Simulation summary

* monoclinic rubidium fluorosulfite in P2$_1$/m, #11, biaxially strained by +2% in the (001) plane, cell otherwise fixed: mBJ (remark: doubtful) direction-averaged hole mass m$_{h}$ (harmonic mean) 7.274 mₑ
* ordered NiSi$_{0.25}$Ge$_{0.75}$ in Pmn2$_{1}$, orthorhombic: DFT-r2SCAN volume 12.9 Å3/atom